First-principles data

CdZr3S (Cmcm) was studied in MACE-MPA-0 (machine-learned potential) (remark: without LO-TO splitting), where its highest Γ-point phonon frequency equals 336 cm^-1. Within r2SCAN+rVV10, Co8Ru (I4/mmm) is found to have a total magnetic moment per atom of 1.83 μB per atom.